Simulation summary

AlBN2, sheet / PBE+D3 (remark: doubtful: the cell and its end members may not have kept one structure) / alloy formation energy referenced to the corresponding BN and AlN sheets: 283.8 meV per atom
Al$_3$BN$_4$, sheet / PBE+D3 (remark: doubtful: the cell and its end members may not have kept one structure) / alloy formation energy referenced to the corresponding BN and AlN sheets: 192.4 meV per atom
AlB3N4, sheet / PBE+D3 (remark: doubtful: the cell and its end members may not have kept one structure) / alloy formation energy referenced to the corresponding BN and AlN sheets: 256.2 meV per atom